{"compound": "La₂Fe₂C₂N", "space_group": "No. 12", "method": "r2SCAN", "average La Bader charge [e]": 1.58, "average Fe Bader charge [e]": 0.76, "average C Bader charge [e]": -1.54, "average N Bader charge [e]": -1.60}
{"compound": "CoPt₃Ge₄", "space_group": "No. 6", "method": "r2SCAN", "average volume per atom [Å3/atom]": 15.6}
{"compound": "Ca3Sn4", "space_group": "Immm", "method": "r2SCAN", "Drude plasma frequency [eV]": 3.46, "root-mean-square Fermi velocity [×10⁵ m/s]": 6.06, "product of electrical resistivity ρ and carrier mean free path λ [×10⁻¹⁶ Ω m²]": 25.6, "smallest intraband plasma frequency [eV]": 3.03, "ωp,max [eV]": 3.97, "product of resistivity and electron mean free path along the most favourable axis [×10⁻¹⁶ Ω m²]": 19.4}
{"compound": "MgNbPt₆", "space_group": "No. 123", "method": "r2SCAN", "minimum Nb–Pt interatomic distance [Å]": 2.76, "nearest-neighbour spacing d(Pt–Pt) [Å]": 2.76, "minimum Mg–Pt interatomic distance [Å]": 2.80}
{"compound": "IrP₂", "space_group": "No. 14", "method": "r2SCAN", "ΔHf [eV atom⁻¹]": -0.83}
{"compound": "LiZrIrSn", "space_group": "F-43m", "method": "r²SCAN + SOC", "SOC-induced valence-band spin splitting [meV]": 6, "linear-in-k valence-band spin-splitting parameter [eV Å]": 0.13, "conduction band spin-splitting energy [meV]": 0.00}
{"compound": "Y2(CO3)3", "space_group": "I213", "method": "r²SCAN shifted to the HSE06 gap", "n(0)": 1.63, "high-frequency relative permittivity": 2.64, "index of refraction at 589 nm": 1.64, "Abbe's number": 58, "energy at which direct absorption first reaches 1 per micrometre [eV]": 7.79, "computed absorption edge offset above Eg [eV]": 0.06}
{"compound": "Cs₂IrCl₅F", "space_group": "No. 107", "method": "r²SCAN+rVV10 shifted to the HSE06 gap", "n(0)": 1.91, "high-frequency relative permittivity": 3.66, "index of refraction at 589 nm": 1.75, "long-wavelength Δn": 0.014, "birefringence at 589 nm": 0.188, "energy at which direct absorption first reaches 1 per micrometre [eV]": 1.55}
{"compound": "RbCaScBr₆", "space_group": "No. 163", "method": "r²SCAN+rVV10", "average Rb Bader charge [e]": 0.86, "average Ca Bader charge [e]": 1.56, "average Sc Bader charge [e]": 1.94, "average Br Bader charge [e]": -0.73}
{"compound": "In₂HfF₁₁", "space_group": "No. 72", "method": "r2SCAN", "valence band edge splitting ΔEv between spin channels [eV]": 0.04, "opposite-spin CBM relative to the overall CBM [eV]": 4.26}
{"compound": "MgZrIn₂", "space_group": "No. 139", "method": "r2SCAN", "ρ × λ (worst axis) [×10⁻¹⁶ Ω m²]": 34.7}
{"compound": "Sr₄As₂N", "space_group": "No. 139", "method": "r²SCAN+rVV10", "total magnetic moment per atom [μB/atom]": 0.08}
{"compound": "TaMn₄Ni₁₅", "space_group": "No. 123", "method": "r2SCAN", "total spin moment M_spin with spin–orbit coupling (SOC) [μB per formula unit]": 22.04}
{"compound": "InSnAsSe", "space_group": "No. 156", "method": "HSE06", "computed band gap [eV]": 0.53}
{"compound": "Ag₂Zn₅", "space_group": "No. 12", "method": "r2SCAN", "average Ag Bader charge [e]": -0.36, "average Zn Bader charge [e]": 0.14}
{"compound": "ScWMo₂", "space_group": "No. 44", "method": "r2SCAN", "density of states at the Fermi level [per eV per atom]": 0.79}
{"compound": "Mn₂Au₆Al", "space_group": "No. 136", "method": "r2SCAN", "minimum Au–Al interatomic distance [Å]": 2.64, "minimum Mn–Au interatomic distance [Å]": 2.75}
{"compound": "SmNiSi₃", "space_group": "No. 65", "method": "r2SCAN", "minimum Ni–Si interatomic distance [Å]": 2.27, "minimum Sm–Si interatomic distance [Å]": 3.00}
{"compound": "Ag₄MgO₆", "space_group": "No. 166", "method": "r²SCAN + SOC", "SOC-induced valence-band spin splitting [meV]": 0.00, "linear-in-k valence-band spin-splitting parameter [eV Å]": 0.00, "conduction band spin-splitting energy [meV]": 0.00, "linear spin-splitting coefficient of the conduction band [eV Å]": 0.00}
{"compound": "SrAgTe₂S₄", "space_group": "No. 121", "method": "r2SCAN", "CIE L*": 73, "color coordinate a*": -2, "CIELAB b*": 7, "chroma in the CIE L*a*b* colour space": 8}
{"compound": "BaEr2Si3O10", "space_group": "P21/m", "method": "r2SCAN", "electron occupation of the 2p subshell per oxygen atom": 5.1, "normalized first moment of the occupied O 2p projected density of states about the VBM [eV]": -2.30}
{"compound": "Zr2TiNi4As4", "space_group": "Pm", "method": "r2SCAN", "Ti-site Vzz [×10²¹ V/m²]": -1.68, "EFG asymmetry (Ti)": 0.97, "unsigned quadrupole coupling constant (QCC) of Ti [MHz]": 10.0, "maximum titanium nuclear quadrupole resonance (NQR) frequency [MHz]": 1.93}
{"compound": "Sr₄Ga₂Si₅", "space_group": "No. 10", "method": "r2SCAN", "reflectance dip wavelength [nm]": 700, "reflectance R(λ_dip) [%]": 41}
{"compound": "SrYAuS₃", "space_group": "No. 63", "method": "r2SCAN", "modulus of rigidity [GPa]": 17.4, "E [GPa]": 47.6, "Poisson's ratio": 0.37, "density [g/cm3]": 5.68, "inverse volume compressibility [GPa]": 59.3, "AU": 15}
{"compound": "K₂LiNpSe₄", "space_group": "No. 10", "method": "r²SCAN+rVV10", "total magnetic moment per atom [μB/atom]": 0.00}
{"compound": "Tl₃V₅O₁₄", "space_group": "No. 157", "method": "r2SCAN", "Pugh's ductility index (B/G)": 2.04, "speed of longitudinal sound waves [km/s]": 3.68, "sound velocity vT (shear mode) [km/s]": 2.00, "mean sound velocity vm [km/s]": 2.24, "Debye temperature (ΘD) [K]": 268, "minimum lattice contribution to the thermal conductivity [W m⁻¹ K⁻¹]": 0.69}
{"compound": "Y3TeBr7", "space_group": "Cm", "method": "r²SCAN+rVV10", "computed direct gap Eg^dir [eV]": 2.90, "computed Eg (with SOC) [eV]": 2.70}
{"compound": "C₂₄H₃₀S₂Se₄", "space_group": "No. 2", "method": "r²SCAN+rVV10", "computed band gap [eV]": 1.12}
{"compound": "BaGa(PO4)2", "space_group": "P-3", "method": "HSE06", "computed band gap [eV]": 0.00}
{"compound": "Ba₃Al₂Si₃", "space_group": "No. 63", "method": "r2SCAN", "average Ba Bader charge [e]": 1.15, "average Al Bader charge [e]": 1.33, "average Si Bader charge [e]": -2.04}
{"compound": "YNiC2", "space_group": "Amm2", "method": "r2SCAN", "average Y Bader charge [e]": 1.86, "average Ni Bader charge [e]": 0.08, "average C Bader charge [e]": -0.97}
{"compound": "SrGaSi", "space_group": "No. 194", "method": "r2SCAN", "ΔHf [eV atom⁻¹]": -0.55}